At the rev-vdW-DF2 level, an R-stacked bilayer of trigonal prismatic MoSe2 with the top-layer anions directly above the bottom-layer metal atoms (biaxially strained by +4%, stacking written from the bottom layer up, anion sites capitalized) (remark: not checked against measurements) shows a Δφ (electrostatic potential in vacuum, above minus below) of -68.5 mV, an interlayer shear mode of rigid layers of 18.8 cm^-1, a rigid-layer breathing mode frequency of 30.8 cm^-1, a valence band splitting at the K point (top two bands) of 75 meV and an average electrostatic potential at the top-layer atoms relative to the bottom-layer atoms of -66.7 mV.